{"formula": "AsAuTe4", "sg": "C2/m", "case": "under 3 GPa", "xc": "HSE06", "DOS within ~0.2 eV of EF [states/eV per atom]": 0.440}
{"formula": "P2Ru2Y", "sg": "I4/mmm", "xc": "BLYP+U", "DOS within ~0.2 eV of EF [states/eV per atom]": 0.414}
{"formula": "Au3Zr", "sg": "I4/mmm", "xc": "PBEsol+SOC", "DOS within ~0.2 eV of EF [states/eV per atom]": 0.563, "mean Fermi speed [10⁵ m/s]": 5.072}
{"formula": "CoFe2Ni2Pt", "sg": "P4mm", "xc": "r2SCAN", "DOS within ~0.2 eV of EF [states/eV per atom]": 0.769, "spin polarisation of the electronic states near the Fermi level [%]": -62.15, "maximum spin magnetic moment on a single atom [μB]": 3.047}
{"formula": "AlScZr2", "sg": "P4/mmm", "xc": "BEEF-vdW", "DOS within ~0.2 eV of EF [states/eV per atom]": 1.239, "mean Fermi speed [10⁵ m/s]": 2.237, "isotropic shear modulus μ (Hill approximation) [GPa]": 37.55, "VRH Young's modulus [GPa]": 98.22, "c11 [GPa]": 125.9, "c12 [GPa]": 62.72}
{"formula": "B2 AlRh", "sg": "Pm-3m", "case": "under uniaxial strain of +2% in the [110] direction, other dimensions fixed", "xc": "v2-sregTM", "DOS within ~0.2 eV of EF [states/eV per atom]": 0.300, "mean Fermi speed [10⁵ m/s]": 5.267}
{"formula": "Pt2SnSrTi", "sg": "I-4m2", "xc": "rVV10", "DOS within ~0.2 eV of EF [states/eV per atom]": 0.754}
{"formula": "Al5N2Sb3", "sg": "Imm2", "xc": "BEEF-vdW", "DOS within ~0.2 eV of EF [states/eV per atom]": 0.232}
{"formula": "NbW6", "sg": "R-3m", "xc": "r2SCAN", "DOS within ~0.2 eV of EF [states/eV per atom]": 0.378}
{"formula": "C3NbVW", "sg": "Amm2", "xc": "MS-B86bl", "DOS within ~0.2 eV of EF [states/eV per atom]": 0.690}
{"formula": "AlCuPtRh", "sg": "P42/mmc", "xc": "r2SCAN", "DOS within ~0.2 eV of EF [states/eV per atom]": 0.459}
{"formula": "Ru2Ti", "sg": "Fd-3m", "xc": "HSE06", "DOS within ~0.2 eV of EF [states/eV per atom]": 0.932, "isotropic shear modulus μ (Hill approximation) [GPa]": 57.11, "VRH Young's modulus [GPa]": 159.6, "c11 [GPa]": 318.0, "c12 [GPa]": 229.3, "c44 [GPa]": 67.64}
{"formula": "Ge3MoSiTi", "sg": "C2", "case": "ε_biax = -2.25% in the (010) plane", "xc": "r2SCAN+SOC", "DOS within ~0.2 eV of EF [states/eV per atom]": 0.290, "ΔE vs. the undeformed cell [meV/atom]": 16.89, "⟨σ∥⟩ (tension positive) [GPa]": -8.722}
{"formula": "GaYZn", "sg": "P63mc", "case": "under 12 GPa", "xc": "MS-B86bl", "DOS within ~0.2 eV of EF [states/eV per atom]": 0.166}
{"formula": "HfTaCS", "sg": "P-6m2", "xc": "PBEsol+SOC", "DOS within ~0.2 eV of EF [states/eV per atom]": 0.332}
{"formula": "AgAl3Ni2", "sg": "Cmmm", "xc": "r2SCAN", "DOS within ~0.2 eV of EF [states/eV per atom]": 0.293}
{"formula": "Au5Ta", "sg": "C2/m", "case": "under 3 GPa", "xc": "HISS+SOC", "DOS within ~0.2 eV of EF [states/eV per atom]": 0.300}
{"formula": "La2PTe", "sg": "P4/mmm", "case": "in the unit cell of La2AsTe", "xc": "r2SCAN", "DOS within ~0.2 eV of EF [states/eV per atom]": 0.400, "mean Fermi speed [10⁵ m/s]": 6.592, "direction-averaged Drude plasma frequency [eV]": 3.963, "in-plane Drude plasma frequency [eV]": 4.010, "unscreened plasma frequency along c [eV]": 3.866, "direction-averaged ρλ [10⁻¹⁶ Ω m²]": 21.93}
{"formula": "HfNbZn6", "sg": "P4/mmm", "xc": "optB86b-vdW", "DOS within ~0.2 eV of EF [states/eV per atom]": 0.497}
{"formula": "Mn2P2Sr", "sg": "P-3m1", "case": "in the unit cell of CaMn2P2", "xc": "HSE06", "remark": "doubtful: it relaxed to a cell whose proportions differ from the given one's by over 8%", "DOS within ~0.2 eV of EF [states/eV per atom]": 0.053, "spin polarisation of the electronic states near the Fermi level [%]": -23.99, "maximum spin magnetic moment on a single atom [μB]": 4.489}
{"formula": "HfNiRhZn", "sg": "I-4m2", "xc": "LDA", "DOS within ~0.2 eV of EF [states/eV per atom]": 0.341, "mean Fermi speed [10⁵ m/s]": 5.775}
{"formula": "Mn4Pt3Ni", "sg": "P4/mmm", "case": "on the lattice of Mn4Co3Ni", "xc": "r2SCAN", "DOS within ~0.2 eV of EF [states/eV per atom]": 0.507, "spin polarisation of the electronic states near the Fermi level [%]": -50.52, "maximum spin magnetic moment on a single atom [μB]": 3.870}
{"formula": "Co2CsP2", "sg": "I4/mmm", "xc": "LDA (VWN)", "DOS within ~0.2 eV of EF [states/eV per atom]": 0.448}
{"formula": "RhPd3", "sg": "I4/mmm", "case": "on the lattice of RhCu3", "xc": "vdW-DF2", "DOS within ~0.2 eV of EF [states/eV per atom]": 1.846, "mean Fermi speed [10⁵ m/s]": 2.637}